hexagonal intermetallic Nb2CrCo3 (P63/mmc, No. 194) | rSCAN | calculated energy band gap 0.00 eV
tetragonal Au5HCl4 (I4/mmm, No. 139), 4.5 GPa | PET-OMat-S+D3(BJ) (machine-learned potential) | V/N 20.6 Å³/atom